Computed values

Compound & Symmetry & System & Method & Remark & Result \\
\hline
Ga–O bond cleavage in GaF$_{2}$(H$_{2}$O)-OGa(OH)$_{2}$(H$_{2}$O) (a cluster model of Ga$_{2}$O$_{3}$) by F⁻ in aqueous solution & - & microsolvated by 3 extra waters, 1 mol/L etchant, metal binds the entering ligand first & r2SCAN-D4/SMD//B3LYP-D4 & this method missed its lab check; the metal has fewer neighbors than in many solids, so may react far more easily than its film; the metal may hold too few waters; ωB97M-V's barriers on metals are below measured ones; forms with a further bridge, which can be much lower, were left out & Gibbs energy barrier at 25 °C (largest rise from the reactants or any minimum reached first) 32.7 kJ/mol; log10 of the Eyring rate per bond in s⁻¹ (25 °C, 1 mol/L of etchant) 7.1 \\
gaseous CrS3 & - & name: chromium trisulfide & ωB97X-D3(BJ) & - & zero-point energy 0.108 eV \\
4H-SiC with SiO$_{2}$ films on its polar faces & - & Si atom (bonded to 3 C at 1.88 to 1.89 Å and 1 Si at 2.15 Å; bonded to the added Si; 5.7 Å into the 4H-SiC from the interface at the Si face (0001) of 4H-SiC) at Si on C's site (charge 0; 6.4 Å into the 4H-SiC from the interface at the Si face (0001) of 4H-SiC) in a stack & PBEsol ΔSCF on HSE06 geometries & atoms' shifts narrowly missed their lab check; one small model of the interface; the frozen core made Si's shifts 12% too large in test molecules & core-level Si 2p binding-energy shift (relative to the mean line inside the 4H-SiC without the defect) -0.63 eV; initial-state part of the Si 2p shift (relative to the mean line inside the 4H-SiC without the defect) -0.48 eV; final-state (screening) part of the Si 2p shift (relative to the mean line inside the 4H-SiC without the defect) -0.15 eV \\
Ge(111) with one Cl on each top Ge atom & - & etch step Cl2(g) → Cl (near the surface, with no covalent bond to it) + Cl (on its neighbour Ge), with the surface's Ge-Ge parted (the first reaction of Cl2 near the Ge-Ge back bond of (*Ge)3GeCl), 1.25 nm² supercell & rev-vdW-DF2//r2SCAN+rVV10 & not checked against measurements & adsorption energy before reaction (negative if bound) -0.14 eV \\
YZnAl & P6$_{3}$/mmc & r2SCAN-relaxed structure & r2SCAN + Boltzmann transport with a constant mean free path & this method missed its lab check; the bands' parts of the mean Hall coefficient nearly cancel, so unequal scattering could change even its sign & ordinary weak-field Hall coefficient at 295 K (negative if electron-like) (field along a) 2.33 ×10⁻¹⁰ m³/C; ordinary weak-field Hall coefficient at 295 K (negative if electron-like) (field along c) 1.07 ×10⁻¹⁰ m³/C; ordinary weak-field Hall coefficient at 295 K (negative if electron-like) (averaged over directions) 1.91 ×10⁻¹⁰ m³/C \\
metallic rhodium (Rh) & Fm$\bar{3}$m & stretched along [100], otherwise unconstrained & r²SCAN & run without spin, though a magnetic state lies lower at the highest stress & volume change (at 1% tensile strain) 0.4 %; volume change (at 2.5% tensile strain) 1.0 %; volume change (at 5% tensile strain) 2.2 %; volume change (at 7.5% tensile strain) 3.4 %; volume change (at 10% tensile strain) 4.6 % \\
gas-phase ligand exchange between WF$_{6}$ and BH$_{3}$ to form WHF$_{5}$ and BH$_{2}$F & - & - & ωB97M-V//ωB97X-D3(BJ) (ωB97X-V for some structures) & - & Eckart tunneling factor at the highest transition state (100 °C) 1; Eckart tunneling factor at the highest transition state (200 °C) 1; Eckart tunneling factor at the highest transition state (300 °C) 1; Eckart tunneling factor at the highest transition state (400 °C) 1 \\
isolated system of one neutral xenon atom and one neutral lanthanum atom & - & screened-to-unscreened ratio of the internuclear potential, for the lowest state found & scalar-relativistic r2SCAN & not checked against measurements; r2SCAN's free La atom has a configuration that isn't the lowest in CCSD(T) & screening function (2 Å apart) 0.000574; screening function (2.2 Å apart) 0.000329; screening function (2.4 Å apart) 0.000181; screening function (2.6 Å apart) 9.47e-05; screening function (2.8 Å apart) 4.7e-05; screening function (3 Å apart) 2.17e-05 \\
adsorbed NH$_{2}$ + adsorbed O → adsorbed NH + adsorbed OH on Si-terminated tetragonal WSi$_{2}$(112) & - & - & harmonic transition-state theory on r2SCAN+rVV10//rev-vdW-DF2 & the same calculation in rev-vdW-DF2 missed its lab check on barriers & log10 of the backward rate constant in s⁻¹ (300 °C, per site at unit coverages) 3.5 \\
antiparallel bilayer of InSe in AbbA BaaB stacking & - & stacking order: bottom → top, anions: uppercase & rev-vdW-DF2 & not checked against measurements & valence band maximum relative to the vacuum above -5.867 eV; conduction band minimum relative to the vacuum above -4.887 eV \\
elementary step CH$_{3}$N(C)CH$_{2}$CH$_{2}$N(C)CH$_{2}$* → CH$_{3}$N(C)CH$_{2}$CH$_{2}$NC* + CH$_{2}$* on CoAl(110) with mixed Al/Co termination & - & - & r2SCAN+rVV10//rev-vdW-DF2 & not checked against measurements; the slab's lower magnetic state isn't used & reaction energy (each species adsorbed separately) -0.69 eV \\
3.12 cat.% La + 3.12 cat.% Al co-doped tetragonal Hf$_{0.5}$Zr$_{0.5}$O$_{2}$ (P42/nmc) with compensating O vacancies on 1.56% of O sites & - & relaxed lattice parameters and positions (zero stress), one Hf$_{15}$Zr$_{15}$LaAlO$_{63}$ SQS, no configurational averaging & HSE06 on r2SCAN+rVV10 geometries & not checked against measurements; the tetragonal cell is distorted, and is tetragonal only on average & theoretical band gap (counting any defect levels) 5.7 eV \\
HfO$_{2}$:Al (6.25 cat%) in the monoclinic P21/c phase with compensating V_O on 1.56% of sites & - & ε$_{xx}$ = ε$_{yy}$ = 0% referred to the polar phase's (111) plane, this phase's own lowest-energy orientation, one SQS realization, Hf$_{30}$Al$_{2}$O$_{63}$ & HSE06 on r2SCAN+rVV10 geometries & not checked against measurements; the monoclinic phase is strongly distorted & theoretical band gap (counting any defect levels) 5.8 eV \\
proton bound to O at the head-to-tail 90° domain wall on (011) in polar orthorhombic (Pca21) HfO2 & - & a twin that exchanges b and c, by the operation (a,c,b), charge +1, defect at (0.25, 0.75, 0.25) of the non-polar parent's cell, O site 3-fold in one domain and 4-fold in the other, one defect per 74 Å² of wall, wall moving with oxygen staying in its cation tetrahedron & r2SCAN on r2SCAN+rVV10 geometries & not checked against measurements & barrier for the same area of wall without the defect 0.064 eV \\
Si(100)-(2×1), with one H on each dimer atom & - & etch step (*O)(*Si)(*SiH)SiF + HF(g) + H2O(g) → (*O)(*Si)SiF2 + *SiH2 + H2O(g) (HF breaking the Si-Si dimer bond, with H2O as the proton's relay; O inserted in one of its back bonds), 1.18 nm² cell & transition-state theory on ωB97M-V//r2SCAN+rVV10 & r2SCAN+rVV10 missed its lab check on barriers & log10 of the rate constant of crossing the barrier in s⁻¹ (from the adsorbed state, 25 °C) -8.8; log10 of the rate constant of crossing the barrier in s⁻¹ (from the adsorbed state, 250 °C) -0.4; log10 of the rate constant of crossing the barrier in s⁻¹ (from the adsorbed state, 600 °C) 4.0 \\
amorphous In-Ga oxide (In:Ga = 3:1) & - & In atom (bonded to 6 O; to 5 O without the defect; 3.92 Å from the defect) at an O vacancy (charge 0; the missing O was bonded to 2 In and 1 Ga; nearest metals Ga at 1.6 Å, In at 2.0 Å, In at 2.6 Å, In at 2.9 Å and In at 3.7 Å) & r²SCAN & such values missed their lab check, which had only other elements; a learned potential made the glass & quadrupole coupling C_Q of ¹¹⁵In 116 MHz; field-gradient asymmetry η 0.55 \\
indium gallium zinc oxide (InGaZnO$_{4}$) & P2/m & defect pair of an Al-on-Ga substitution and a F interstitial, Ga and Zn ordered in rows, charge 0, spin 1/2, about C1 symmetry, nucleus: Ga with 4 O at 1.83 to 1.87 Å, 1.83 Å from the atom with the most spin & r2SCAN on HSE06 geometries & the isotropic part lacks core polarization; in a test radical the isotropic part was over 25% off the all-electron value & isotropic ⁶⁹Ga hyperfine coupling a -82.0 MHz; axial ⁶⁹Ga hyperfine coupling b (A∥ = a + 2b) -0.97 MHz \\
electron-impact ion-pair formation from gas-phase RhI$_{3}$ giving rearranged RhI$_{2}$⁺ and I⁻ & - & - & r2SCAN-D4//ωB97X-D3(BJ) & not checked against measurements; a ground state's spin is unsure & thermochemical threshold energy at 0 K 7.77 eV \\
polar o-ZrO$_{2}$ with 3.12% of the cations replaced by Sr and 1.56% of the O sites left vacant as compensation & - & (001) film, +2% biaxial strain, one Zr$_{31}$SrO$_{63}$ SQS, lowest-barrier unconstrained switching path found, 32 f.u. & r2SCAN+rVV10 & not checked against measurements; the path passes a structure below both polar states; its saddle is one of uniform reversal & switching barrier 19.6 meV per formula unit \\
α-PbO$_{2}$-type polymorph of TiO$_{2}$ with 1 Be-for-Ti and 2 F-for-O substitutions in 8 f.u. & - & stress-free, lowest-energy arrangement identified & GGA-PBEsol & the same calculation in r2SCAN+rVV10 missed its lab check; the α-PbO2-type cell is partly reconstructed; these methods wrongly put other TiO2 phases below rutile; the α-PbO2-type cell's phonons weren't tested & energy relative to the rutile phase -19.2 meV per formula unit \\
shorted capacitor of wurtzite Al0.67Sc0.33N (0001) on Ti-ended TiN(111) and under Ru(0001) & - & 8 cation planes thick, ordered alloy with zigzag chains of the rarer cation, rock-salt TiN and hcp Ru strained to fit the film, abrupt single-domain model, polarized toward the top interface, planes counted from the interface that the polarization points away from & r2SCAN+rVV10 & not checked against measurements; the bottom electrode is strained by up to 5.6% & out-of-plane polar cation-anion offset in cation plane 1 0.63 Å; out-of-plane polar cation-anion offset in cation plane 2 0.52 Å; out-of-plane polar cation-anion offset in cation plane 3 0.53 Å; out-of-plane polar cation-anion offset in cation plane 4 0.54 Å; out-of-plane polar cation-anion offset in cation plane 5 0.53 Å; out-of-plane polar cation-anion offset in cation plane 6 0.53 Å \\
electron-induced heterolytic cleavage SeHCl → SeH⁺ + Cl⁻ in the gas phase & - & - & PBE0-D3(BJ)//ωB97X-D3(BJ) & not checked against measurements & thermochemical threshold energy at 0 K 8.81 eV \\
aqueous half-reaction [Mn(NH3)2(H2O)4]³⁺ + e⁻ ⇌ [Mn(NH3)2(H2O)4]²⁺ & - & - & LC-ωPBE-D3(BJ)/SMD//B3LYP-D4 with no outer waters and a literature proton hydration energy & the same calculation in ωB97M-V/SMD missed its lab check; the method's mean absolute error on like measurements is 0.44 V & standard reduction potential vs SHE 1.70 V \\
gaseous OBr2 & - & name: oxygen dibromide & B2GP-PLYP-D3(BJ)//ωB97X-D3(BJ) & not checked against measurements & vertical ionization energy 10.17 eV; vertical electron affinity 1.51 eV; adiabatic electron affinity 2.47 eV; anion vertical detachment energy 3.66 eV \\